Simulation summary

tetragonal Ti6CBi2 (space group No. 139) by SOGGA (remark: doubtful: the average over energy may be far from the value at the Fermi level itself, and can even change the other way) -> density of states within about 0.2 eV of the Fermi energy 1.012 states/eV per atom
tetragonal ordered ZrIn0.5Al0.5(100) (space group No. 139), 6.5 Å film by PET-OMat-S (machine-learned potential) -> specific surface energy 1.28 J m⁻²
tetragonal Sr2FeAlO6 (space group No. 123), neutral vacancy on the aluminum sublattice (V(Al)), 40-atom cell by HISS -> maximum local spin moment 3.231 μB
monoclinic Sc2AgGa2(010) (space group No. 12), 8.5 Å film by rMS-RPBEl (remark: doubtful: it includes the strain energy of another functional's geometry) -> specific surface energy 1.42 J m⁻²